First-principles data

Crystal & Space group & System & Functional & Remark & Result & experimental value \\
\hline
Ba5Sb2Te5F6 & Cm & scheme: MBD-FI, parts: layers & HSE06+TS & - & HSE06+TS exfoliation energy 27.1 meV/Å² & - \\
lithium thorium silver silicide (Li$_{3}$Th$_{2}$AgSi$_{4}$) & C222 & - & r2SCAN & - & mean atomic volume 18.6 Å³ per atom & - \\
BaPdAl & Pbcm & - & r2SCAN & - & E$_{f}$ -0.61 eV/atom & - \\
LaNi2Be3Al6 & P6/mmm & - & PBE & - & net magnetic moment μ 0.00 μB/atom & - \\
BiTaO4 & P2/c & - & r2SCAN & - & crystallographic density D$_{x}$ 9.43 g/cm³; energy above the convex hull of competing phases 30 meV per atom; cohesive energy (E$_{coh}$) 6.00 eV/atom & BiTaO4 (phase not stated): density 9.149 g/cm³ (from XRD lattice parameters) \\
NbS$_{2}$ICl & P-1 & - & r2SCAN+rVV10 & without LO-TO splitting & top zone-centre optical mode 591 cm^-1 & - \\
ThTiGeO$_{6}$ & Cm & - & HSE06 & - & theoretical energy band gap 5.01 eV & - \\
Cs3AgAuI5 & Cc & gap: HSE06, wavelength: 1550, thickness: 500 & an independent-particle absorption spectrum (r2SCAN+rVV10, shifted to HSE06's gap) & - & theoretical absorption onset relative to the band gap 0.21 eV; refractive index n (λ = 1550 nm) 2.00; birefringence (λ = 1550 nm) 0.067 & - \\
YCuAsI & P-3m1 & - & r2SCAN & - & conduction-band effective mass 0.94 m_e & - \\
Hg$_{3}$GeS$_{2}$F$_{6}$ & P-3m1 & - & r2SCAN+D4 & - & mean atomic volume 18.2 Å³ per atom & - \\
Cs2ZrCl6 & Fm-3m & - & an optimally tuned hybrid (PBE-based) & - & tuned fraction of short-range exact exchange 43.3 %; Wannier function spread (tuning orbital) 1.74 Å² & - \\
cesium gold chloride (Cs$_{2}$AuCl$_{4}$) & Cmmm & - & HSE06 & - & theoretical smallest direct gap 0.98 eV & - \\